At the BLYP level, rhombohedral ordered AlP₀.₈As₀.₂ (space group R3m) shows a CBM effective mass of 0.35 m₀.

At the LDA (VWN) level, Li2TaSbO6 (space group P4/m) shows a CBM effective mass of 0.35 m₀.

In experiments on HgTe (zincblende, F-43m), the electron mass is 0.031 m_e. According to PBEsol, cinnabar-type mercuric telluride (remark: doubtful) has a CBM effective mass of 0.28 m₀.

According to GLLB-SC, monoclinic GaAlO₃ (space group P2₁) ([100] axis strained uniaxially by -0.75%) has a CBM effective mass of 0.47 m₀.

According to PBE, tetragonal NaBiZr₂O₆ (space group P4/mmm) has a CBM effective mass of 0.42 m₀.

According to PBE, tetragonal Ba₂YTaO₆ (barium yttrium tantalate) (space group P4/mmm) (+2% uniaxial deformation along [110], cell otherwise fixed) has a CBM effective mass of 0.63 m₀.

In experiments on CdS (P63mc), the electron mass is 0.2 m_e (300 K). At the PBE+SOC level, cubic cadmium(II) sulfide (space group F4̄3m) shows a CBM effective mass of 0.13 m₀.

At the PBE level, hexagonal SiSbAsO₇ (space group P6₃) (P = 10 GPa) shows a CBM effective mass of 0.45 m₀.

According to r2SCAN, trigonal MgCd₅S₆ (space group P31m) ([0001] axis strained uniaxially by +1%) has a CBM effective mass of 0.19 m₀.

At the PBE level, Sr2PbTi3O9 (space group P4/mmm) (-0.5% biaxial strain in the (001) plane) (remark: doubtful) shows a CBM effective mass of 0.62 m₀.

According to PBE, cubic Ti₅SiN₈ (space group F4̄3m) has a CBM effective mass of 0.26 m₀.

At the TPSS level, cubic Mg₄ZrN₄ (space group P4̄3m) (ε_biax = +1.5% in the (001) plane) shows a CBM effective mass of 0.35 m₀.